[LDA] (112̄0) Si₂CGe surface (P3m1), 3.5 Å thin film: conduction band minimum below the vacuum level = 4.35 eV